Calculated properties

Calculations on BaSr3Sc2Ga2O10 [P-62c] with DFT-r2SCAN yield a net spin moment of 0.00 μB/atom. With HSEsol, we obtain for AlAs3CdSi [Cc] a net spin moment of 0.00 μB/atom. With DFT-r2SCAN, we obtain for O3W [P2/c] a net spin moment of 0.00 μB/atom. Calculations on GaO3Sc [P63cm] with DFT-r2SCAN yield a net spin moment of 0.00 μB/atom. With DFT-r2SCAN, we obtain for Cu2MgS2Se2Si [C2] a net spin moment of 0.00 μB/atom. Calculations on La5W2O12 [C2/m] with r2SCAN+U (remark: the magnetic order is undecided) yield a net spin moment of 0.05 μB/atom. Calculations on ZrNF [P21/c] with DFT-r2SCAN yield a net spin moment of 0.00 μB/atom. With HSEsol, we obtain for AuClSZn [Pmc21] a net spin moment of 0.00 μB/atom. Calculations on pyrite-type CdSe2 with DFT-HSE06 yield a net spin moment of 0.00 μB/atom. With DFT-r2SCAN, we obtain for Ir2MgSe4 [Fd-3m] a net spin moment of 0.00 μB/atom. With DFT-r2SCAN, we obtain for Ni2Si2U [I4/mmm] a net spin moment of 0.00 μB/atom. With DFT-r2SCAN, we obtain for Al2Mo3O12 [Ia-3d] a net spin moment of 0.00 μB/atom. With PBE0, we obtain for AcGaO6SrTi [P42/mmc] a net spin moment of 0.00 μB/atom. Calculations on CrTi2V2O8 [P1] with r2SCAN+U yield a net spin moment of 0.00 μB/atom. With DFT-r2SCAN, we obtain for IrO6Sr2Te [C2/m] a net spin moment of 0.07 μB/atom. With r2SCAN+rVV10, we obtain for Mg5Hg3Se16 [R-3] a net spin moment of 0.00 μB/atom.